[r2SCAN+rVV10] BaCaPCl (space group R3m): electron effective mass in the ab plane = 0.50 m0, effective electron mass in the c direction = 0.51 m0
[r2SCAN+rVV10] C₁₂H₈F₆O₃ (space group P1̄): effective mass of holes in the a direction = 3.5 m0
[r²SCAN] V₅Rh₆Si (space group Immm): E_form = -0.57 eV/atom
[r²SCAN] PrP₅ (space group P2₁/m) (remark: 4f levels left out): first-order pressure coefficient of the electronic gap = -28.4 meV/GPa, calculated volumetric deformation potential of the energy gap = 1.68 eV, calculated direct band gap deformation potential ∂Eg,dir/∂ln V = 1.28 eV, modulus of hydrostatic compression = 59.0 GPa